Computed values

We ran r²SCAN on AuPdHfSc [F-43m, No. 216] and found that its optical reflectivity R at 450 nm is 23 %, its optical reflectivity R at 550 nm is 43 %, its optical reflectivity R at 633 nm is 57 % and its optical reflectivity R at 650 nm is 58 %.
We ran r²SCAN+rVV10 on NiSr3Ba [I4mm, No. 107] and found that its real part of the dielectric function at 633 nm is -6.1 and its imaginary dielectric function ε2(633 nm) is 12.
When monoclinic fergusonite lutetium niobate is calculated with HSE06, the computed smallest valence-to-conduction band separation at the same k-point is 5.32 eV and the computed band gap in the presence of spin-orbit coupling is 5.20 eV.
When Pd2Ca2Sr3 [C2/m, No. 12] is calculated with r²SCAN, the Sr 4d partial density of states at the Fermi level per eV per Sr atom is 0.47, the Ca 3d partial density of states at the Fermi level per eV per Ca atom is 0.26 and the Pd 4d partial density of states at the Fermi level per eV per Pd atom is 0.056.